{"formula": "near-interfacial V_O defect with one N atom added, a-Al₂O₃ on a-SiO₂", "case": "within non-crystalline Al₂O₃, 0.6 Å from interface no. 1", "xc": "TASK", "remark": "one site in one model; shallow levels aren't counted; includes a wider rearrangement of the stack", "stable charge state at the a-Al₂O₃ VBM [e]": 2, "defect charge state with the Fermi level at the conduction band edge of amorphous Al₂O₃ [e]": -1}